Compound; Symmetry; System; Functional; Atomic volume [Å³/atom]
MgHg4STe4; I-4m2; external pressure of 6 GPa; PBEsol; 29.0
CaGeN; P4/nmm; ε_[001] = +3%, uniaxial; HISS; 15.9
Nb3Te2; I4/mmm; -2% biaxial strain in the (001) plane; r2SCAN+D3(BJ); 21.7
NiAs-type baria; P6_3/mmc; P63/mmc starting geometry; PET-OMAD-S (machine-learned potential); 20.1
BaCaAgBi; F-43m; -; WC; 31.4
CaRu2Ga3; P6/mmm; -; OFR2; 17.1
Y2PtAu; Amm2; -; r2SCAN; 22.9
Ba2SrPbSe4; P2/m; -; PET-MAD-S 1.6 (machine-learned potential); 33.2
YRu2Cu2C; P4/mmm; -; r2SCAN+SOC; 14.4
ordered ZnSe0.8Te0.2; Imm2; -; PET-OMAD-S+D3(BJ) (machine-learned potential); 22.7
FrLi3S2; P-3m1; -; PET-MAD-S 1.6 (machine-learned potential); 33.4
Nb2Co3Ni3; C222; -; MACE-MPA-0 (machine-learned potential); 12.5